Simulation summary

Compound; Case; Method; Remark; Marcus barrier for conduction-band electron capture by the 0 charge state [eV]; Marcus barrier for valence-band hole capture by the -1 charge state [eV]
Si; Al_Si–Al_Si, total magnetic moment 0 μB for q = 0 and 1 μB for q = -1; HSE06; such barriers missed their lab check, and real ones can be far lower; 0.16; 0.04